Simulation summary

Q: What does HISS+SOC give for a (100)-cut slab of BaNi2Si (thickness ≈ 10 Å)?
A: The density of states within about 0.2 eV of the Fermi level is 0.368 states/eV per atom.

Task: estimate the r²SCAN result for LaZrSi (P4/nmm).
Answer: density of states within about 0.2 eV of the Fermi level 1.223 states/eV per atom